DFT results

| Crystal | Symmetry | Case | Theory | Remark | Result |
|---|---|---|---|---|---|
| LaYNi2Ge4(110) surface | Amm2, #38 | 4.4 Å thin film | DFT-HSE06 | - | workfunction 3.74 eV |
| Ni2GaS3 | Cc, #9 | - | DFT-PBEsol | - | ΔH_f -0.51 eV per atom |
| ScAgTe2 | P-42_1m, #113 | neutral tellurium vacancy defect (Vac_Te), supercell size: 32 atoms, reference: pure elements | DFT-HSE06 | doubtful: it includes the strain energy of another functional's geometry | defect formation energy 2.65 eV |
| LiPoO2Br(001) surface | P2_1/m, #11 | 14.3 Å thin film | HISS | doubtful: it includes the strain energy of another functional's geometry | surface energy σ 0.89 J/m2 |
| ScBi3S6(010) surface | P2_1/m, #11 | 7.7 Å thin film | DFT-PBEsol | - | IP 5.53 eV |
| In3Ga3Al2P8 | Pmm2, #25 | - | DFT-HSE06 | - | calculated maximum bandgap in the neighbourhood of the Fermi energy 2.156 eV; calculated energy of the lowest unoccupied state relative to the highest occupied state 2.156 eV |
| Rb2PdF5 | P4/mmm, #123 | - | WC | - | density of states within about 0.4 eV of the Fermi energy 0.079 states/eV per atom |
| Y2ScAlO6 | P21/c | (010) surface, 5.5 Å film | MACE-MPA-0 (machine-learned potential) | - | surface energy σ 1.19 J/m2 |
| HfFe4Ge6(001) surface | I-42m, #121 | 4.3 Å thin film | PBEsol+SOC | - | net spin moment 0.87 μ_B/atom |
| Sc2Pd2Ag | P4/mbm, #127 | zinc at the palladium position (Zn_Pd), on 1 of 12 sublattice sites | DFT-r2SCAN | - | substitution energy E_sub 1.03 eV |
| BiAs2S4 | P1, #1 | - | SCAN+rVV10 | - | calculated maximum bandgap in the neighbourhood of the Fermi energy 1.434 eV; calculated energy of the lowest unoccupied state relative to the highest occupied state 1.434 eV |
| LiLa2FeO6 | R-3, #148 | - | OFR2 | not the ground state | highest spin magnetic moment among all atomic sites 2.312 Bohr magnetons |